Formula & Symmetry & Case & Theory & Result \\
\hline
TlAgCd$_2$Se$_4$ & I-4 & - & r2SCAN & G 13 GPa; tensile modulus 37 GPa \\
Ba$_2$MgTeS$_2$ & Pnma & - & HSE06 & calculated energy band gap 2.47 eV \\
Li$_2$Y$_2$Zr$_5$N$_8$ & P-3m1 & - & r2SCAN & density ρ 6.14 g/cc; ΔE vs. competing phases 65 meV per atom; cohesive energy E$_c$ 6.31 eV/atom; Fermi-level density of states 0.22 per eV per atom \\
Al17O21N3 & Cm & interstitial H & the study of a defect in HSE06 (with r2SCAN+rVV10's lattice and size correction) & HSE06 defect formation energy of interstitial hydrogen in the +1 charge state (Fermi level at the VBM, H$_2$ gas reservoir) -1.71 eV \\
Sr2SbS2 & P4/nmm & - & r2SCAN+rVV10 & density ρ 4.23 g/cc; ΔE vs. competing phases 200 meV per atom; cohesive energy E$_c$ 4.36 eV/atom; Fermi-level density of states 0.38 per eV per atom \\
NaCu$_2$VO$_4$ & C2/c & - & r2SCAN & cell volume per atom 13.0 Å3/atom \\
NaCaHO & P4/nmm & - & r2SCAN+rVV10 & cell volume per atom 13.6 Å3/atom \\
Sr$_3$Lu$_2$Si$_3$O$_{12}$ & Ia-3d & - & HSE06 & calculated energy band gap 5.21 eV \\
ordered Ge$_{0.05}$Si$_{0.95}$C & Pm & - & HSE06 & calculated energy band gap 3.11 eV \\
Na$_2$SiTeSe$_2$ & Cmc2$_1$ & - & r2SCAN & enthalpy of formation -0.85 eV/atom \\
HfPt$_6$Sn & P4/mmm & - & r2SCAN & total magnetic moment per atom 0.00 μB/atom \\
PbHf24Si7O64 & P-42m & - & r2SCAN & total magnetic moment per atom 0.00 μB/atom \\